## Na3Ba4SiO (I4/mcm, No. 140), face: (0 0 1)
r2SCAN+rVV10, with faces that a learned potential relaxed and DFT didn't results
formation energy of a 5 nm nanoparticle from MLIP-relaxed slabs (no DFT relaxation): -0.637 eV atom⁻¹

## Hf2Al2PbC3 (R-3m, No. 166)
r2SCAN meta-GGA results
ρ: 9.10 g/cm^3
atomisation energy per atom: 6.20 eV atom⁻¹
DOS at the Fermi level: 0.392 per eV per atom

## ZrTa2Si2C2 (R-3m, No. 166)
r2SCAN meta-GGA results
V/N: 13.8 Å3/atom

## MgBeSc2O5 (Pbam), (201) surface
r2SCAN meta-GGA results
ionization potential (semilocal DFT): 6.23 eV
depth of the conduction band minimum below the vacuum level in semilocal DFT: 1.59 eV

## Sn7Nb12O44 (P-1)
G0W0 from r2SCAN results
calculated G₀W₀ gap: 4.49 eV

## Y3BiO6 (R-3, No. 148)
r2SCAN meta-GGA results
ρ: 6.36 g/cm^3
signed distance to the hull of all other phases (positive above): 70 meV per atom
atomisation energy per atom: 6.33 eV atom⁻¹

## Li2ZnGeS4 (Pmn2_1, No. 31)
r2SCAN meta-GGA results
bulk modulus: 46 GPa

## Co4AgSb12 (Im-3), (100) surface, no spin
r2SCAN meta-GGA results
γ_surf: 0.73 J/m^2

## Ca3GeSe2S2 (Pmn2_1, No. 31)
G0W0 from r2SCAN (with r2SCAN's spin-orbit coupling added) results
calculated Eg^dir (G0W0+SOC): 1.40 eV
calculated difference between the direct and fundamental band gaps (G0W0+SOC): 0.02 eV

## copper(I) selenide (P4_32_12, No. 96)
DFT (PBEsol) results
calculated energy gap: 0.28 eV
measured: Cu2Se (phase not stated): band gap 1.4 eV

## MoOsSi (Pnma, No. 62)
r2SCAN meta-GGA results
mean E_vac for a set of vacancies: 1.85 eV

## Fe7Rh2Ga (P4/mmm, No. 123)
DFT (PBEsol) results
ρ: 9.33 g/cm^3
signed distance to the hull of all other phases (positive above): 46 meV per atom
DOS at the Fermi level: 0.86 per eV per atom

## LiMg6V6O13 (R-3, No. 148)
r2SCAN meta-GGA results
V/N: 9.4 Å3/atom

## KTlAl2As4S10 (P1, No. 1)
r2SCAN meta-GGA results
bulk modulus: 14 GPa

## Pa4N5Te3 (Cmcm, No. 63), (010) surface plane
r2SCAN meta-GGA results
γ_surf: 0.03 J/m^2

## Ba2Ca(BO3)2 (C2/m, No. 12)
r2SCAN meta-GGA results
bulk modulus: 86 GPa